First-principles data

compound	system	functional	remark	result
amorphous InGaZnO4 (cooled at 270 K/ps)	Ga atom (bonded to 4 O; 3.56 Å from the defect) at interstitial H (charge +1; as a hydroxyl; nearest metals Zn at 2.4 Å, Zn at 2.6 Å, In at 2.7 Å, Ga at 3.0 Å and In at 3.0 Å)	r2SCAN meta-GGA	not checked against measurements; a learned potential made the glass; includes a lasting rearrangement of the glass; without the cell's charged background, about 0.2 eV higher per unit of positive charge; with the core hole its sign may differ	initial-state contribution to the Ga 1s binding energy shift from the average over Ga atoms in the defect-free film 0.14 eV; initial-state Ga 1s core-level binding energy shift relative to the same atom in the defect-free structure 0.21 eV
amorphous Ga2O3	Ga atom (bonded to 5 O; 2.96 Å from the defect) at an O vacancy holding one H (charge +1; as H on metal; the missing O was bonded to 3 Ga; nearest metals Ga at 1.8 Å, Ga at 1.9 Å, Ga at 2.4 Å, Ga at 3.3 Å and Ga at 3.6 Å)	r2SCAN meta-GGA	not checked against measurements; a learned potential made the glass; without the cell's charged background, about 0.2 eV higher per unit of positive charge; with the core hole its sign may differ	initial-state contribution to the Ga 1s binding energy shift from the average over Ga atoms in the defect-free film -0.17 eV; initial-state Ga 1s core-level binding energy shift relative to the same atom in the defect-free structure 0.03 eV
a-InGaZnO (In:Ga:Zn = 1:3:2)	Ga atom (bonded to 4 O; 3.97 Å from the defect) at an O vacancy holding one H (charge +1; as H on metal; the missing O was bonded to 2 Ga and 1 Zn; nearest metals Ga at 1.7 Å, Zn at 1.9 Å, Ga at 2.1 Å, Ga at 2.9 Å and In at 3.5 Å)	r2SCAN meta-GGA	not checked against measurements; a learned potential made the glass; without the cell's charged background, about 0.2 eV higher per unit of positive charge; with the core hole its sign may differ	initial-state contribution to the Ga 1s binding energy shift from the average over Ga atoms in the defect-free film -0.20 eV; initial-state Ga 1s core-level binding energy shift relative to the same atom in the defect-free structure -0.10 eV
a-GaZnO (Ga:Zn = 5:1)	Ga atom (neighbours O at 1.80, 1.84, 1.85 and 1.89 Å; nearest metal Ga at 3.01 Å), defect-free, melt-quenched sample 2	r2SCAN meta-GGA	not checked against measurements; a learned potential made the glass	initial-state contribution to the Ga 1s binding energy shift from the average over Ga atoms in the defect-free film -0.02 eV
a-InGaZnO (In:Ga:Zn = 1:2:1)	Ga atom (bonded to 4 O; 2.83 Å from the defect) at interstitial H (charge -1; as a hydroxyl; nearest metals Ga at 2.5 Å, Ga at 2.6 Å, Zn at 2.6 Å, In at 2.8 Å and Ga at 2.8 Å)	r2SCAN meta-GGA	not checked against measurements; a learned potential made the glass; it may ionize in a larger cell; metals trap two of the electrons, and in HSE06 such forms are almost never as stable as charge +1; without the cell's charged background, about 0.2 eV higher per unit of positive charge; with the core hole its sign may differ	initial-state contribution to the Ga 1s binding energy shift from the average over Ga atoms in the defect-free film -0.26 eV; initial-state Ga 1s core-level binding energy shift relative to the same atom in the defect-free structure 0.03 eV
a-InGaZnO (In:Ga:Zn = 4:2:3)	Ga atom (bonded to 4 O; 2.75 Å from the defect) at interstitial H (charge +1; as a hydroxyl; nearest metals Ga at 2.5 Å, In at 2.5 Å, In at 2.6 Å, Ga at 2.7 Å and In at 2.8 Å)	r2SCAN meta-GGA	not checked against measurements; a learned potential made the glass; without the cell's charged background, about 0.2 eV higher per unit of positive charge; with the core hole its sign may differ	initial-state contribution to the Ga 1s binding energy shift from the average over Ga atoms in the defect-free film -0.45 eV; initial-state Ga 1s core-level binding energy shift relative to the same atom in the defect-free structure 0.16 eV
a-InGaZnO (In:Ga:Zn = 2:1:1)	Ga atom (bonded to 5 O; 3.91 Å from the defect) at an O vacancy holding one H (charge +1; as H on metal; the missing O was bonded to 4 In; nearest metals In at 2.0 Å, In at 2.3 Å, In at 2.5 Å, In at 2.7 Å and In at 3.6 Å)	r2SCAN meta-GGA	not checked against measurements; a learned potential made the glass; without the cell's charged background, about 0.2 eV higher per unit of positive charge; with the core hole its sign may differ	initial-state contribution to the Ga 1s binding energy shift from the average over Ga atoms in the defect-free film -0.13 eV; initial-state Ga 1s core-level binding energy shift relative to the same atom in the defect-free structure 0.23 eV
a-InGaZnO (In:Ga:Zn = 2:1:2)	Ga atom (with a share of the trapped electrons; neighbours O at 1.86, 1.90 and 1.92 Å; nearest metal In at 2.59 Å; 2.45 Å from the defect) at interstitial H (charge -1; as a hydroxyl; nearest metals Zn at 2.3 Å, Ga at 2.5 Å, Ga at 2.5 Å, Zn at 2.6 Å and Zn at 2.8 Å)	r2SCAN meta-GGA	not checked against measurements; a learned potential made the glass; metals trap two of the electrons, and in HSE06 such forms are almost never as stable as charge +1; without the cell's charged background, about 0.2 eV higher per unit of positive charge; with the core hole its sign may differ	initial-state contribution to the Ga 1s binding energy shift from the average over Ga atoms in the defect-free film 0.34 eV; initial-state Ga 1s core-level binding energy shift relative to the same atom in the defect-free structure 0.14 eV
a-InGaO (In:Ga = 3:1)	Ga atom (bonded to 4 O; 2.89 Å from the defect) at an O vacancy holding two H (charge 0; as two H on metals; the missing O was bonded to 1 In and 2 Ga; nearest metals Ga at 1.8 Å, In at 2.2 Å, Ga at 2.5 Å, Ga at 2.9 Å and Ga at 3.5 Å)	r2SCAN meta-GGA	not checked against measurements; a learned potential made the glass; with the core hole its sign may differ	initial-state contribution to the Ga 1s binding energy shift from the average over Ga atoms in the defect-free film -0.45 eV; initial-state Ga 1s core-level binding energy shift relative to the same atom in the defect-free structure -0.23 eV
a-InGaO (In:Ga = 2:1)	Ga atom (bonded to 5 O; to 4 O without the defect; 3.11 Å from the defect) at an O vacancy (charge +2; the missing O was bonded to 1 In and 2 Ga; nearest metals Ga at 2.3 Å, Ga at 2.4 Å, In at 2.4 Å, Ga at 3.1 Å and Ga at 3.1 Å)	r2SCAN meta-GGA	not checked against measurements; a learned potential made the glass; the structure isn't a minimum in HSE06; includes a lasting rearrangement of the glass; without the cell's charged background, about 0.2 eV higher per unit of positive charge; with the core hole its sign may differ	initial-state contribution to the Ga 1s binding energy shift from the average over Ga atoms in the defect-free film 0.38 eV; initial-state Ga 1s core-level binding energy shift relative to the same atom in the defect-free structure 0.30 eV
a-InGaZnO (In:Ga:Zn = 3:1:2)	Ga atom (bonded to 4 O; 3.16 Å from the defect) at interstitial H (charge +1; as a hydroxyl; nearest metals Zn at 2.4 Å, In at 2.5 Å, In at 2.7 Å, Ga at 3.0 Å and In at 3.0 Å)	r2SCAN meta-GGA	not checked against measurements; a learned potential made the glass; without the cell's charged background, about 0.2 eV higher per unit of positive charge; with the core hole its sign may differ	initial-state contribution to the Ga 1s binding energy shift from the average over Ga atoms in the defect-free film 0.01 eV; initial-state Ga 1s core-level binding energy shift relative to the same atom in the defect-free structure 0.07 eV
a-InGaZnO (In:Ga:Zn = 1:1:2)	Ga atom (neighbours O at 1.83, 1.84 and 1.85 Å; H at 1.62 Å; nearest metal Ga at 3.08 Å; 1.62 Å from the defect) at an O vacancy holding one H (charge -1; as H on metal; the missing O was bonded to 2 Ga and 1 Zn; nearest metals In at 1.8 Å, Zn at 2.1 Å, Ga at 2.7 Å, In at 3.0 Å and Ga at 3.1 Å)	r2SCAN meta-GGA	not checked against measurements; a learned potential made the glass; it may ionize in a larger cell; metals trap two of the electrons, and in HSE06 such forms are almost never as stable as charge +1; without the cell's charged background, about 0.2 eV higher per unit of positive charge; with the core hole its sign may differ	initial-state contribution to the Ga 1s binding energy shift from the average over Ga atoms in the defect-free film 0.00 eV; initial-state Ga 1s core-level binding energy shift relative to the same atom in the defect-free structure 0.36 eV
a-InGaZnO (In:Ga:Zn = 5:1:3)	Ga atom (bonded to 4 O; 2.46 Å from the defect) at interstitial H (charge -1; as a hydroxyl; nearest metals Zn at 2.4 Å, Ga at 2.5 Å, In at 2.6 Å, In at 2.7 Å and In at 2.8 Å)	r2SCAN meta-GGA	not checked against measurements; a learned potential made the glass; metals trap two of the electrons, and in HSE06 such forms are almost never as stable as charge +1; without the cell's charged background, about 0.2 eV higher per unit of positive charge; with the core hole its sign may differ	initial-state contribution to the Ga 1s binding energy shift from the average over Ga atoms in the defect-free film -0.02 eV; initial-state Ga 1s core-level binding energy shift relative to the same atom in the defect-free structure 0.52 eV
amorphous Ga-Zn oxide (Ga:Zn = 1:1)	Ga atom (bonded to 6 O; to 5 O without the defect; 3.49 Å from the defect) at an O vacancy (charge 0; the missing O was bonded to 1 Ga and 2 Zn; nearest metals Ga at 1.4 Å, Zn at 1.6 Å, Zn at 2.2 Å, Ga at 3.1 Å and Ga at 3.5 Å)	r2SCAN meta-GGA	not checked against measurements; a learned potential made the glass; with the core hole its sign may differ	initial-state contribution to the Ga 1s binding energy shift from the average over Ga atoms in the defect-free film -0.09 eV; initial-state Ga 1s core-level binding energy shift relative to the same atom in the defect-free structure 0.04 eV
a-InGaZnO (In:Ga:Zn = 1:3:6)	Ga atom (bonded to 4 O; 3.57 Å from the defect) at an O vacancy holding one H (charge -1; as H on metal; the missing O was bonded to 2 Ga and 1 Zn; nearest metals Ga at 1.8 Å, Zn at 2.0 Å, Ga at 2.4 Å, Zn at 2.5 Å and Zn at 3.1 Å)	r2SCAN meta-GGA	not checked against measurements; a learned potential made the glass; it may ionize in a larger cell; metals trap two of the electrons, and in HSE06 such forms are almost never as stable as charge +1; without the cell's charged background, about 0.2 eV higher per unit of positive charge; with the core hole its sign may differ	initial-state contribution to the Ga 1s binding energy shift from the average over Ga atoms in the defect-free film -0.03 eV; initial-state Ga 1s core-level binding energy shift relative to the same atom in the defect-free structure -0.06 eV
a-InGaZnO (In:Ga:Zn = 1:4:1)	Ga atom (bonded to 4 O; 3.14 Å from the defect) at an O vacancy holding one H (charge +1; as H on metal; the missing O was bonded to 3 Ga; nearest metals Ga at 1.8 Å, Ga at 2.3 Å, Ga at 2.8 Å, Ga at 3.0 Å and Ga at 3.1 Å)	r2SCAN meta-GGA	not checked against measurements; a learned potential made the glass; without the cell's charged background, about 0.2 eV higher per unit of positive charge; with the core hole its sign may differ	initial-state contribution to the Ga 1s binding energy shift from the average over Ga atoms in the defect-free film -0.25 eV; initial-state Ga 1s core-level binding energy shift relative to the same atom in the defect-free structure 0.02 eV
a-GaZnO (Ga:Zn = 2:1)	Ga atom (neighbours O at 1.86, 1.88, 1.95 and 2.02 Å; H at 1.74 Å; nearest metal Ga at 2.86 Å; 1.63 Å from the defect) at an O vacancy holding two H (charge +2; as one H on metal and a hydroxyl; the missing O was bonded to 3 Ga; nearest metals Ga at 1.6 Å, Ga at 2.0 Å, Ga at 2.7 Å, Ga at 3.4 Å and Ga at 3.4 Å)	r2SCAN meta-GGA	not checked against measurements; a learned potential made the glass; includes a lasting rearrangement of the glass; without the cell's charged background, about 0.2 eV higher per unit of positive charge; with the core hole its sign may differ	initial-state contribution to the Ga 1s binding energy shift from the average over Ga atoms in the defect-free film 0.61 eV; initial-state Ga 1s core-level binding energy shift relative to the same atom in the defect-free structure 0.18 eV
a-InGaO (In:Ga = 1:1)	Ga atom (bonded to 4 O; 3.66 Å from the defect) at an O vacancy holding two H (charge 0; as two H on metals; the missing O was bonded to 1 In and 2 Ga; nearest metals Ga at 1.9 Å, Ga at 2.0 Å, In at 2.2 Å, In at 3.2 Å and Ga at 3.2 Å)	r2SCAN meta-GGA	not checked against measurements; a learned potential made the glass; with the core hole its sign may differ	initial-state contribution to the Ga 1s binding energy shift from the average over Ga atoms in the defect-free film 0.46 eV; initial-state Ga 1s core-level binding energy shift relative to the same atom in the defect-free structure -0.01 eV
a-GaZnO (Ga:Zn = 1:2)	Ga atom (bonded to 4 O; 3.93 Å from the defect) at an O vacancy holding two H (charge 0; as two H on metals; the missing O was bonded to 1 Ga and 3 Zn; nearest metals Zn at 1.6 Å, Ga at 1.9 Å, Zn at 1.9 Å, Zn at 3.0 Å and Zn at 3.2 Å)	r2SCAN meta-GGA	not checked against measurements; a learned potential made the glass; with the core hole its sign may differ	initial-state contribution to the Ga 1s binding energy shift from the average over Ga atoms in the defect-free film 0.05 eV; initial-state Ga 1s core-level binding energy shift relative to the same atom in the defect-free structure 0.10 eV